DFT-r2SCAN run on Ba₂PtAuZn (P2₁/m, no. 11) finished: volume-normalized absorption cross section of a small nanosphere in water (400–700 nm) = 24 μm²/μm³, volume-normalized absorption cross section of a small nanosphere in water (700–1350 nm) = 7.2 μm²/μm³
DFT-r2SCAN run on CrMnFeGa (I4̄m2, no. 119) finished: volume-normalized absorption cross section of a small nanosphere in water (400–700 nm) = 14 μm²/μm³, volume-normalized absorption cross section of a small nanosphere in water (700–1350 nm) = 4.0 μm²/μm³
DFT-r2SCAN run on Zr5CSb3 (P63/mcm) finished: volume-normalized absorption cross section of a small nanosphere in water (400–700 nm) = 13 μm²/μm³, volume-normalized absorption cross section of a small nanosphere in water (700–1350 nm) = 5.3 μm²/μm³
DFT-r2SCAN run on YNi₄Sn₁₂ (Im3̄, no. 204) finished: volume-normalized absorption cross section of a small nanosphere in water (400–700 nm) = 10 μm²/μm³, volume-normalized absorption cross section of a small nanosphere in water (700–1350 nm) = 3.1 μm²/μm³